Calculations on a surface O atom (bonded to 2 Ru, and to Si of the adsorbate; 0.5 Å above the adsorbate-free surface's top heavy atom) beside intact adsorbed SiF2 on (2×2)-O/Ru(0001) (0.25 ML, hcp hollow) (coverage 0.99 per nm²) with r²SCAN+rVV10 (remark: a bond of the surface opens) yield a bond length O-Ru of 2.17 Å and a bond length O-Si (to the adsorbate) of 1.67 Å.